DFT results

| compound | space group | case | method | remark | result |
|---|---|---|---|---|---|
| amorphous gallium-zinc oxide (1:2 Ga:Zn) | - | Zn atom (bonded to 4 O; 2.83 Å from the defect) at interstitial H (charge -1; as H on metal; nearest metals Ga at 1.6 Å, Zn at 1.8 Å, Zn at 2.8 Å, Ga at 2.9 Å and Ga at 2.9 Å) | LAK on r2SCAN geometries | such values missed their lab check; a learned potential made the glass; usually not the lowest form at this charge | ⁶⁷Zn quadrupole coupling constant (C_Q) 19.8 MHz |
| cleavage of the bond to H in SiHN(C(CH3)(NCH(CH3)2))(CH(CH3)2)* yielding SiN(C(CH3)(NCH(CH3)2))(CH(CH3)2)* and one H adatom on the Ni-terminated δ-Ni2Si(100) slab (bulk axes b < a < c) | - | - | optB88-vdW//rev-vdW-DF2 | not checked against measurements; the surface itself rearranges | ΔE of reaction with adsorbates at infinite separation -0.18 eV |
| neutral Mo atom interacting with a neutral Sn atom in vacuum | - | lowest-lying state found, measured from the free-atom dissociation limit | scalar-relativistic MP2 | not checked against measurements; less sure, as one determinant describes the pair poorly | interaction energy at a separation of 1.5 Å 31.17 eV |
| Al2O3-on-Al0.25Ga0.75N heterostructure with (0001) substrate orientation | - | O atom (bonded to 3 Al at 1.85 to 1.90 Å; 2.4 Å from the defect's centre; 1.3 Å into the amorphous Al2O3 from the interface at the N face (000-1) of Al0.25Ga0.75N) at an O vacancy (charge +1; spin moment 1 μB; 3.2 Å into the amorphous Al2O3 from the interface at the N face (000-1) of Al0.25Ga0.75N) in a stack | PBEsol ΔSCF on HSE06 geometries | atoms' shifts narrowly missed their lab check; one small model of the interface; the glass has partly ordered; the mean of any spin-split line | O 1s BE shift vs. the same atom without the defect 0.50 eV |
| reaction TaCpN(CO)* → TaCpN* + CO* on N-terminated ε-TaN(10-11) | - | - | rev-vdW-DF2 | this method puts whole depositions too far uphill | ΔE of reaction with adsorbates at infinite separation 0.02 eV |
| amorphous Si3N4 with 4.3 NH2 and 4.3 NH per nm² | - | reaction N-H* + HfCp(NMe2)3 → N-Hf(C5H5)(NMe2)2* + HNMe2 (HfCp(NMe2)3 = (cyclopentadienyl)tris(dimethylamido)hafnium) at a full inhibitor layer of 1,2,4-triazole (bound by triazole + NH2* → C2H2N3* + NH3; 3.4 per nm²), less one molecule per cell,, 1.16 nm² cell | rev-vdW-DF2//r2SCAN+rVV10 | not checked against measurements; a lower path may exist; an unconfirmed saddle; its edge-sharing tetrahedra may be unusually reactive; one patch of a glass that a learned potential made; the slab has a lower form | ΔE_TS (vs. separated reactants) 0.47 eV; E_a from the adsorbed state 1.54 eV; transition-state destabilization by the inhibitor (positive if raised), inhibited minus uninhibited surface at their respective best sites 0.77 eV |
| bare Ru(0001) surface | - | ordered monolayer of the alcohol C18H38O (R-OH → RO* + ½ H2, R = octadecyl), grafting density 4.54 molecules/nm², 2 per simulation cell | rev-vdW-DF2 | this kind of calculation missed its lab check; such tilts were far too large | average angle between the molecular tails and the surface normal 39 ° |
| gas-phase reaction Ru(C6H6) + Si(OH)3(Si(OH)3) → Ru(Si(OH)3)2(C6H6) | - | second reactant: a molecular model of an oxygen vacancy, which is an Si-Si bond; surface modeled: silica | ωB97X-V | - | Hirshfeld charge q_Ru in reactant 1 0.20 e |
| baddeleyite (ZrO2) | - | F–F complex (F_O–F_i), ground-state structure at each charge state q | HSE06 | the supercell may bias an open shell's anisotropy; not checked against measurements | lowest principal value of the elastic dipole tensor for q = -1, E_F = E_VBM (positive = expansive) 0.3 eV; median eigenvalue of P_ij for q = -1 and E_F = E_v (positive = lattice expansion) 2.4 eV; largest eigenvalue of the defect force-dipole tensor at charge -1, with the Fermi level at the valence band edge (positive when the defect expands the lattice) 6.3 eV |
| OH-terminated SiO2(101) (α-cristobalite, single silanols, 4.9 OH nm⁻²) | - | etch step (*CH2)SiF2(CH3) + HF(g) + NH3(g) → *CH3 + NH3(g) + SiF3(CH3)(g) (HF breaking the last Si-C back bond, with NH3 as the proton's relay), in-plane cell area of 1.63 nm² | r2SCAN+rVV10 | not checked against measurements; a lower adsorbed state, with the proton already passed, may exist | total adsorption energy of the two co-adsorbed reactants (negative for exothermic adsorption) -1.52 eV |
| zinc-blende AlAs | F-43m, No. 216 | Al-site Li (Li_Al), 1E20 defects/cc, defect charge -2, free-carrier scattering off | HSE06 (partly with r2SCAN force constants) + T-matrix and Boltzmann transport | the same calculation in r2SCAN missed its lab check on dopants that give free carriers; the defect's scattering is probably a little low; the change in the bonds probably reaches beyond the atoms calculated | relative lowering of the 300 K lattice thermal conductivity 61 %; thermal resistivity increment ΔW (300 K) 16 m K/kW |
| dissociation of adsorbed NbBr3 into NbBr2* and Br* on Si-terminated NbSi2(10-12) | - | - | optB88-vdW//rev-vdW-DF2 | this method puts whole depositions too far uphill; the surface itself rearranges | ΔE of reaction with adsorbates at infinite separation -0.11 eV |
| InGaZnO4 (amorphous, quench rate = 270 K/ps) | - | nearest metal to an H on metal at an O vacancy holding two H (charge 0) | r2SCAN ΔSCF | not checked against measurements; a learned potential made the glass; some sites include a lasting rearrangement of the glass | Zn 2p core-level binding energy shift relative to the Zn average in the defect-free film (maximum over 5 sites where the atom is Zn) 0.28 eV; site-to-site variation (1σ) in the Zn 2p core-level shift across the 5 sites where the atom in question is Zn 0.08 eV |
| TiSi2(001) (Strukturbericht C54, clean surface) | - | Cl atom (bonded to Si; one of 2 alike) of intact adsorbed SiCl4, 0.64 nm⁻² coverage | RPBE ΔSCF on r2SCAN+rVV10 geometries | not checked against measurements; the thin slab distorts; the surface is metastable, as it has a lower form; at best metastable, as a reacted form is lower; a charge-transfer final state, so the main line may lie higher | Cl 2p3/2 XPS chemical shift referenced to Cl bonded to Si in the free SiCl4 molecule after addition of the adsorbate-free surface's work function -2.03 eV |
| Si0.5Ge0.5(100)-(2×1), with one H on each dimer atom | - | reaction Si-H* + PH3 → Si-PH2* + H2, 1.22 nm² cell | ωB97M-V//r2SCAN+rVV10 | not checked against measurements; one random arrangement of the alloy | reaction energy with the products still adsorbed, referenced to the separated reactants -0.26 eV; reaction energy from the separated reactants to the separated products -0.21 eV; byproduct desorption energy, E_des 0.05 eV |
| gas-phase dissociation V(OMe)2⁺ → V(OMe)⁺ + OCH3 | - | - | ωB97M-V//ωB97X-D3(BJ) | not checked against measurements | energy of dissociation at 0 K 4.04 eV |